1. TaXeF7 (#4): r2SCAN+D4 ρ 4.28 g/cm³
2. SnMn (#194): r2SCAN meta-GGA formation energy 0.0 eV per atom
3. tolbachite (CuCl2) (C2/m): r2SCAN+rVV10 ρ 3.51 g/cm³, E_compound − E_competing phases -159 meV/atom, E_coh 3.06 eV per atom; vs experiment: density 3.4 g/cm³ (tolbachite), cohesive energy 2.85 eV per atom (heats of formation)
4. H6O7NaI (#146): r2SCAN+rVV10 net magnetic moment μ 0.0 μB/atom
5. InPtLu (#189), NM calculation: r2SCAN meta-GGA average volume per atom 21 Å^3/atom
6. Sb2Te3 (#83): r2SCAN+D4 formation energy 0.1 eV per atom; vs experiment: Sb2Te3 (rhombohedral, R-3m): formation enthalpy -56.5 kJ/mol (298 K)
7. Li3Mn2O5 (P-1): r2SCAN+U average volume per atom 9 Å^3/atom
8. V3SiB5 (Cmcm): DFT (PBE) bulk modulus B 260 GPa
9. NaVSiO5 (C2/c): r2SCAN meta-GGA average volume per atom 11 Å^3/atom
10. NbI4 (#9): r2SCAN+rVV10 net magnetic moment μ 0.0 μB/atom
11. Cs2Pt (P42/mnm): DFT (PBE) ρ 4.64 g/cm³, E_coh 2.31 eV per atom
12. Mn3Cu2F10 (#2): r2SCAN+U highest magnetic moment on any atom 4.18 μB, magnetic polarization J 0.83 T, energetic preference for ferromagnetism over the lowest-lying alternative ordering -63 meV per magnetic atom
13. Rb3Cu2Cl7 (Ccce): r2SCAN+rVV10 formation energy -1.6 eV per atom
14. ordered Cs0.5K0.5HgF3 (#123): r2SCAN meta-GGA net magnetic moment μ 0.0 μB/atom
15. ZrThO4 (#13): HSE06 hybrid DFT theoretical minimum direct band gap 6.15 eV, ρ 7.94 g/cm³, E_compound − E_competing phases 37 meV/atom
16. Y3C4S (#139): r2SCAN meta-GGA formation energy -0.8 eV per atom
17. AuAsF8 (#2): r2SCAN+rVV10 formation energy -1.8 eV per atom
18. CaAl2SiO6 (C2): r2SCAN meta-GGA net magnetic moment μ 0.0 μB/atom
19. calcite-type ZnCO3: PBE0 theoretical band gap 6.6 eV
20. PbCaRb2O4 (#12): r2SCAN meta-GGA (remark: the crystal is unstable) decomposition energy per O2 released 2.11 eV per molecule
21. H5O4P (#1): r2SCAN+rVV10 ρ 1.76 g/cm³, E_compound − E_competing phases 31 meV/atom, E_coh 3.95 eV per atom
22. InPd8 (#139): DFT (PBE) theoretical band gap 0.0 eV
23. MnO2H (#8): DFT-LDA formation energy -1.6 eV per atom; vs experiment: MnO2H (monoclinic, P21/c): formation enthalpy -577 kJ/mol (298 K)
24. NaFe3O2N2 (Pc): r2SCAN meta-GGA highest magnetic moment on any atom 3.47 μB, magnetic polarization J 0.00 T, energetic preference for ferromagnetism over the lowest-lying alternative ordering -603 meV per magnetic atom